Computed values

1. bulk Janus 3R-MoSeS, Nb_{Mo}, at the allowed chemical potentials that minimize its formation energy: r2SCAN+rVV10 with HSE06 band edges charge-state 0 formation energy (EF at the VB maximum) 0.21 eV, charge-state -1 formation energy (EF at the VB maximum) 0.29 eV
2. La2MgGeO6 (R-3), Al_{Mg}: r2SCAN with HSE06 band edges (remark: further charges may be stable) charge-state transition level (+1/-1) referenced to the VBM 5.29 eV, charge-state transition level (+1/-1) under the CBM 0.70 eV
3. ordered In0.5Al0.5N (Pna21), nitrogen vacancy diffusion, ion charge: -3, path: the easiest that leads in all three directions: r2SCAN on a learned potential's paths migration energy for three-dimensional diffusion 2.01 eV
4. Li4GeO4 (Cmcm), Sb_{Ge}: r2SCAN with HSE06 band edges luminescence band width at 300 K for capture of a hole by the defect with charge 0 0.81 eV
5. Hf2Au (I4/mmm), neutral Hf vacancy, Hf-rich: r2SCAN unrelaxed defect formation energy 3.72 eV
6. magnesium oxide (MgO) (Fm-3m), Ga_{Mg}–F_{O} center: HSE06 net spin magnetic moment ms at defect charge +2 0 Bohr magnetons, net spin magnetic moment ms at defect charge 0 0 Bohr magnetons
7. Ga2AlAsTe3 (001) (Cm), terminated by a half layer of Ga over Te: r2SCAN+rVV10 mean surface excess energy per unit area 0.50 J m⁻², azimuthally averaged mean surface stress (tensile > 0) 0.0 N/m
8. Ba2CoO4 (Pnma), (001) surface, ending in Ba over 2 O, from the bulk band edges: r2SCAN+U electron affinity χ 2.19 eV
9. Na6Be8O11 (P-1): r2SCAN computed VBM–CBM gap 4.30 eV
10. YAg2Zn3 (P6/mmm), (0001) surface, ending in half a plane of Zn over YAg2: r2SCAN WF 3.64 eV
11. Ca3AsN (Pnma), Eu_{Ca}, crystallographic site 4c, frac. coords. [0.01, 0.25, 0.04]: r2SCAN with HSE06 band edges number of unpaired electrons (q = +1) 6, number of unpaired electrons (q = 0) 7
12. C10H18O4Sn2 (100) (P-1), terminated by H (out of H3C2O2) over H2C (out of H3C), H, C, Sn, 2 H, H (out of H3C), H4O, C, H3C, H2C2O2 (out of H3C2O2) and C: r2SCAN+rVV10 out-of-plane displacement of outer hydrogen atoms (positive away from the slab centre) -0.12 Å